Compound & Case & Method & Remark & Wavenumber of the lowest of three localised carbon modes in a rigid host [cm⁻¹] & Second-highest of the three vibrational frequencies of C in the frozen host [cm⁻¹] & Carbon vibrational wavenumber in the fixed host (highest of three modes) [cm⁻¹] \\
\hline
single C atom inserted into amorphous W$_{64}$B$_{20}$N$_{16}$ & in one cell, at the highest saddle of the easiest endless path, with nearby atoms B 1.68, W 2.02, W 2.08, W 2.22, W 2.35 Å away & r2SCAN meta-GGA & a learned potential made the glass; no mode is imaginary here, as the unstable one also moves the host & 103 & 464 & 764 \\